Simulation summary

Crystal	Symmetry	Case	Functional	Remark	Defect formation energy [eV]
MgSnIn4Se8	R3m	neutral Mg-on-In antisite (4-fold site), 28-atom cell, from the pure elements	r2SCAN+SOC	doubtful: it includes the strain energy of another functional's geometry	-1.71
ScSi$_{2}$TaO$_{8}$	I$\bar{4}$, #82	neutral Ta-on-Si antisite (site 1 of 2), 24 atoms per supercell, pure elements as reference	MACE-MPA-0 (machine-learned potential)	-	-0.28
La$_{2}$Ni$_{4}$GeSi$_{3}$	P$\bar{4}$m2, #115	neutral Ge-on-Si antisite (4-fold site), 30 atoms per supercell, pure elements as reference	DFT-LDA	doubtful: it includes the strain energy of another functional's geometry	0.15
Sc$_{3}$GeN$_{2}$	P6$_{3}$/mmc, #194	neutral Sc vacancy (6-fold site), 36 atoms per supercell, pure elements as reference	DFT-LDA	doubtful: it includes the strain energy of another functional's geometry	5.33
Sr$_{2}$Pd$_{4}$SnSb$_{3}$	P$\bar{4}$m2, #115	neutral Sb vacancy (5-fold site), 30 atoms per supercell, pure elements as reference	DFT (PBEsol)	-	3.05
NbPtGe	P$\bar{6}$m2, #187	neutral Ge-on-Nb antisite, 36 atoms per supercell, pure elements as reference	MS0	doubtful: it includes the strain energy of another functional's geometry	1.52
Zr$_{6}$FeSn$_{2}$	P$\bar{6}$2m, #189	neutral Zr interstitial, 27 atoms per supercell, pure elements as reference	HSE06 hybrid DFT	doubtful: it includes the strain energy of another functional's geometry	3.91
Mo2S2SeTe	P-6m2	neutral Se-on-S antisite (site 2 of 2), 36-atom cell, from the pure elements	HSE06+D3(BJ)	doubtful: it includes the strain energy of another functional's geometry	0.26
PbBrI	R$\bar{3}$m, #166	neutral Cu interstitial, 24 atoms per supercell, pure elements as reference	vdW-DF-C09	doubtful: it includes the strain energy of another functional's geometry	2.25
Ti$_{2}$VB$_{2}$	P4/mbm, #127	neutral He interstitial, 30 atoms per supercell, pure elements as reference	r2SCAN meta-GGA	-	2.99
orthorhombic Al₂GaInP₄	Pmm2	neutral In antisite on the Al site (In_Al), 64-atom simulation cell, with respect to the elemental phases	HSE06 hybrid DFT	doubtful: it includes the strain energy of another functional's geometry	0.88
TiCrAl$_{6}$	P4/mmm, #123	neutral Cr vacancy, 32 atoms per supercell, pure elements as reference	SCAN	doubtful: it includes the strain energy of another functional's geometry	1.69
VCo7	Fm-3m	neutral V vacancy, 32-atom cell, Co-rich	DFT (PBEsol)	doubtful	2.25
Ga$_{3}$AlSe$_{2}$S$_{2}$	P3m1, #156	neutral Ga-on-Al antisite, 32 atoms per supercell, pure elements as reference	SevenNet-l3i5 (machine-learned potential)	doubtful: it includes the strain energy of another functional's geometry	0.41
Zr2O	P-3m1	neutral O vacancy, 27-atom cell, O-rich	HSE06 hybrid DFT	doubtful: it includes the strain energy of another functional's geometry	5.09
Ba2Mg4Sn3Ge	P-4m2	neutral Sn interstitial, 30-atom cell, from the pure elements	HSE06 hybrid DFT	doubtful: it includes the strain energy of another functional's geometry	1.70
TaPt$_{2}$S$_{2}$Se$_{4}$	Cm, #8	neutral S vacancy (next to 2 Pt and 1 Ta), 27 atoms per supercell, pure elements as reference	PET-OMat-S (machine-learned potential)	doubtful: it includes the strain energy of another functional's geometry	1.65
Ge7Si5	Pm	neutral Si interstitial, 24-atom cell, Ge-rich	DFT (PBEsol)	-	3.25
Nb$_{7}$Ru	I4/mmm, #139	neutral Ru vacancy, 32-atom supercell, Nb-rich conditions	MS0	doubtful: it includes the strain energy of another functional's geometry	3.13
Cr2GaSe4	Fd-3m	neutral Ga-on-Se antisite, 28-atom cell, from the pure elements	HSE06 hybrid DFT	doubtful: it includes the strain energy of another functional's geometry	1.93
ScAg$_{8}$	I4/mmm, #139	neutral Sc interstitial, 27-atom supercell, Ag-rich conditions	DFT (PBEsol)	-	5.08
Pt4Ni3Al2	C2/m	neutral Ni vacancy (next to 4 Al and 8 Pt), 36-atom cell, from the pure elements	r2SCAN+rVV10	doubtful: it includes the strain energy of another functional's geometry	0.23
SrPd$_{3}$Si	P4/nmm, #129	neutral Pd vacancy (9-fold site), 40 atoms per supercell, pure elements as reference	OFR2	doubtful: it includes the strain energy of another functional's geometry	1.30
MoSi2O6	C2/c	neutral Cu interstitial, 36-atom cell, from the pure elements	HSE06 hybrid DFT	doubtful: it includes the strain energy of another functional's geometry	0.76